First-principles data

Compound; Space group; Method; Remark; Result
Ba2TiOF6; C2/m; r2SCAN+U+rVV10; or more; "maximum directional electron effective mass 50 m_0; effective hole mass mh* along the direction of smallest mass 50.00 m_0; hole effective mass in the heaviest direction 50 m_0"
Cu2HgIn2; P4/mbm; DFT-r2SCAN; -; average volume per atom 18.6 Å^3/atom
Sr4Ga2O7(010); P21/c; DFT-r2SCAN; perhaps lowered by a distortion; surface energy γ 1.00 J/m^2
Cu2CdGeTeSe3; Cm; DFT-r2SCAN; -; computed Kane energy at the minimum direct band gap 1.47 eV